Compound, System, Theory, Remark, Result
gaseous SiH3Br, name: bromosilane, ωB97X-D3(BJ), -, zero-point energy 0.710 eV; lowest harmonic vibrational wavenumber 442 cm⁻¹; highest harmonic frequency ω_max 2288 cm⁻¹
gaseous GeHCl, name: chlorogermylene, ωB97X-D3(BJ), -, zero-point energy 0.193 eV
gaseous SiCl2(OEt)⁻, "singlet, anion of: dichloro(ethoxo)silicon", ωB97X-D3(BJ), -, zero-point energy 2.010 eV
gaseous ZnClI⁺, "doublet, cation of: chloroiodozinc", ωB97X-D3(BJ), -, zero-point energy 0.050 eV
gaseous InHMeCl⁺, "doublet, cation of: chlorohydrido(methyl)indium", ωB97X-D3(BJ), -, zero-point energy 1.112 eV; lowest harmonic vibrational wavenumber 15 cm⁻¹; highest harmonic frequency ω_max 3265 cm⁻¹
gaseous SbCl2I⁺, "doublet, cation of: dichloroiodoantimony", ωB97X-D3(BJ), -, zero-point energy 0.082 eV
gaseous InMe(iBu)⁺, "singlet, cation of: isobutyl(methyl)indium", ωB97X-D3(BJ), -, zero-point energy 4.300 eV
gaseous AsPhCl2, name: dichloro(phenyl)arsine, ωB97X-D3(BJ), -, zero-point energy 2.576 eV
gaseous Al(NEtMe)3, name: tris(ethylmethylamido)aluminium, ωB97X-D3(BJ), -, zero-point energy 9.117 eV
gaseous PdCp(NH2)⁻, "doublet, rearranged, anion of: amido(cyclopentadienyl)palladium", ωB97X-D3(BJ), -, zero-point energy 2.874 eV
gaseous RuBr(CO)3⁺, "singlet, cation of: bromotricarbonylruthenium", ωB97X-D3(BJ), -, zero-point energy 0.735 eV; lowest harmonic vibrational wavenumber 46 cm⁻¹; highest harmonic frequency ω_max 2297 cm⁻¹
gaseous Se(OH)(OEt)⁺, "doublet, cation of: ethoxo(hydroxo)selenium", ωB97X-D3(BJ), -, zero-point energy 2.302 eV
gaseous CoCl(CO)⁻, "doublet, anion of: carbonylchlorocobalt", ωB97X-D3(BJ), -, zero-point energy 0.248 eV; lowest harmonic vibrational wavenumber 85 cm⁻¹; highest harmonic frequency ω_max 1956 cm⁻¹
gaseous PPhCl2⁺, "doublet, cation of: dichloro(phenyl)phosphine", ωB97X-D3(BJ), -, zero-point energy 2.621 eV
gaseous MnCl2, name: manganese dichloride, ωB97X-D3(BJ), -, zero-point energy 0.061 eV
gaseous YCl2(OiPr)⁻, "doublet, anion of: dichloro(isopropoxo)yttrium", ωB97X-D3(BJ), -, zero-point energy 2.708 eV
gaseous Ru(dmpd)2⁻, "doublet, rearranged, anion of: bis(2,4-dimethylpentadienyl)ruthenium", ωB97X-D3(BJ), the ion is at best metastable, zero-point energy 8.695 eV
gaseous InMe2(iBu), name: isobutyldimethylindium, ωB97X-D3(BJ), -, zero-point energy 5.241 eV
gaseous SiMe(OMe)2⁺, "singlet, cation of: dimethoxo(methyl)silicon", ωB97X-D3(BJ), -, zero-point energy 3.367 eV
gaseous FeF2(CO)2, name: dicarbonyldifluoroiron, ωB97X-D3(BJ), -, zero-point energy 0.472 eV; lowest harmonic vibrational wavenumber 40 cm⁻¹; highest harmonic frequency ω_max 2282 cm⁻¹
gaseous SBr⁺, "triplet, cation of: sulfur monobromide", ωB97X-D3(BJ), -, zero-point energy 0.036 eV; harmonic vibrational wavenumber 585 cm⁻¹
gaseous ZrCl4(PH3)⁻, "doublet, anion of: tetrachloro(phosphine)zirconium", ωB97X-D3(BJ), -, zero-point energy 0.850 eV
gaseous InMe2(OH2), name: aquadimethylindium, ωB97X-D3(BJ), -, zero-point energy 2.558 eV
gaseous SbOF⁺, "doublet, cation of: fluorooxoantimony", ωB97X-D3(BJ), -, zero-point energy 0.102 eV
gaseous ZrCl2(OMe), name: dichloro(methoxo)zirconium, ωB97X-D3(BJ), -, zero-point energy 1.194 eV; highest harmonic frequency ω_max 3132 cm⁻¹
gaseous NbOCl2⁺, "singlet, cation of: dichlorooxoniobium", ωB97X-D3(BJ), -, zero-point energy 0.167 eV
gaseous SnH(vinyl)⁺, "doublet, rearranged, cation of: hydrido(vinyl)tin", ωB97X-D3(BJ), -, zero-point energy 1.431 eV; lowest harmonic vibrational wavenumber 205 cm⁻¹; highest harmonic frequency ω_max 3251 cm⁻¹
gaseous Ni(CO)(PF3), name: carbonyl(trifluorophosphine)nickel, ωB97X-D3(BJ), -, zero-point energy 0.494 eV; lowest harmonic vibrational wavenumber 15 cm⁻¹; highest harmonic frequency ω_max 2161 cm⁻¹
gaseous YCl2(NHMe)⁺, "doublet, cation of: dichloro(methylamido)yttrium", ωB97X-D3(BJ), -, zero-point energy 1.476 eV
gaseous InCl(OEt), name: chloro(ethoxo)indium, ωB97X-D3(BJ), -, zero-point energy 1.925 eV
gaseous PMe2⁻, "singlet, anion of: dimethylphosphorus", ωB97X-D3(BJ), -, zero-point energy 1.986 eV
gaseous Cu(NMe2)2⁻, "singlet, anion of: bis(dimethylamido)copper", ωB97X-D3(BJ), -, zero-point energy 4.335 eV